Formula & Case & Theory & Remark & Change in adsorption energy from the clean surface (positive if weaker) [eV] \\
\hline
SiHCl3 adsorbed on Si-terminated tetragonal MoSi2(112) precovered with 12.1 O per nm² & 1.24 nm² cell & optB88-vdW//rev-vdW-DF2 & the same calculation in rev-vdW-DF2 missed its lab check on clean surfaces; the surface itself rearranges; the layer has a lower arrangement that the search missed; may include a further rebuilding of the surface; it binds differently on the clean surface & -0.16 \\
Si2Cl6 adsorbed on Si-terminated CoSi2(111) precovered with 2.0 Co(Cp) per nm² & 1.49 nm² cell & r²SCAN+rVV10//rev-vdW-DF2 & the same calculation in rev-vdW-DF2 missed its lab check on clean surfaces; the clean surface's cell may differ in width & -0.06 \\
CH3OH adsorbed on Ru(0001) precovered with 1.3 PhEt per nm² & 1.59 nm² cell, PhEt: ethylbenzene & rev-vdW-DF2 & this method missed its lab check on clean surfaces; the clean surface's cell may differ in width & 0.14 \\
H2 adsorbed on Ir(111) precovered with 1.9 acac per nm² & 1.61 nm² cell, acac: acetylacetonate & RPBE//rev-vdW-DF2 & the same calculation in rev-vdW-DF2 missed its lab check on clean surfaces; an adsorbed state may be short-lived; the clean surface's cell may differ in width & 0.00 \\
Cu(hfac)(vtms) adsorbed on Al-terminated θ-CuAl2(001) precovered with 21.9 Cu per nm² & 1.83 nm² cell, hfac: hexafluoroacetylacetonate, vtms: vinyltrimethylsilane, SiC5H12 & r²SCAN+rVV10//rev-vdW-DF2 & the same calculation in rev-vdW-DF2 missed its lab check on clean surfaces; the surface itself rearranges; the layer rearranges into a lower form than its reference; it may split as it lands; the layer is metastable; it binds differently on the clean surface & 0.63 \\
atomic Si adsorbed on Rh(111) precovered with 10.2 Si per nm² & 1.57 nm² cell & optB88-vdW//rev-vdW-DF2 & the same calculation in rev-vdW-DF2 missed its lab check on clean surfaces; the surface itself rearranges; an adsorbed state may be short-lived; the clean surface's cell may differ in width & 0.87 \\
H2 on Si/Mo(321) at an Si precoverage of 16.2 atoms/nm² & supercell area of 1.11 nm² & rev-vdW-DF2 & this method missed its lab check on clean surfaces; it may split as it lands; it binds differently on the clean surface & 0.37 \\
adsorbed Si3H8 on Si-terminated TaSi2(10-12) carrying 6.5 pre-adsorbed I per nm² & supercell area of 1.53 nm² & rev-vdW-DF2 & this method missed its lab check on clean surfaces; the surface itself rearranges; an adsorbed state may be short-lived; it may split as it lands; the search may have missed a lower arrangement of the layer; it binds differently on the clean surface & 0.68 \\
SiH2Cl2(ads) on C54-TiSi2(111) (Si-term., 8.8 Br/nm² preadsorbed) & supercell area of 1.36 nm² & rev-vdW-DF2 & this method missed its lab check on clean surfaces; the surface itself rearranges; the layer rearranges into a lower form than its reference; an adsorbed state may be short-lived; the search may have missed a lower arrangement of the layer; may include a further rebuilding of the surface; the layer is metastable; it binds differently on the clean surface & 0.16 \\
AlH3(N(CH3)3) adsorbed on Al-terminated RuAl(100) precovered with 2.5 acac per nm² & 1.61 nm² cell, acac: acetylacetonate & r²SCAN+rVV10//rev-vdW-DF2 & the same calculation in rev-vdW-DF2 missed its lab check on clean surfaces; the clean surface's cell may differ in width & 0.18 \\
SiH3N(CH3)2 adsorbed on Si-terminated IrSi(011) (axes b < a < c) precovered with 3.8 PF3 per nm² & supercell area of 1.57 nm² & optB88-vdW//rev-vdW-DF2 & the same calculation in rev-vdW-DF2 missed its lab check on clean surfaces; a pose with a barely broken bond is lower; an adsorbed state may be short-lived; it may split as it lands & 0.62 \\
Al(CH3)2* on Al–Ni-terminated NiAl(110) with 3.7 preadsorbed Cp groups per nm² & supercell area of 1.64 nm² & optB88-vdW//rev-vdW-DF2 & the same calculation in rev-vdW-DF2 missed its lab check on clean surfaces; an adsorbed state may be short-lived; the clean surface's cell may differ in width & 0.57 \\
atomic C adsorbed on Al/Sc-terminated Al3Sc(111) precovered with 14.6 N per nm² & 1.16 nm² cell & rev-vdW-DF2 & this method missed its lab check on clean surfaces; the surface itself rearranges; the layer rearranges into a higher form than its reference, and a lower one may exist; an adsorbed atom has sunk below the surface; the layer has a lower arrangement that the search missed; may include a further rebuilding of the surface & -0.64 \\
atomic I adsorbed on Ni/Si-terminated NiSi(111) precovered with 1.9 (Cp) per nm² & 1.54 nm² cell & rev-vdW-DF2 & this method missed its lab check on clean surfaces; the clean surface's cell may differ in width & -0.16 \\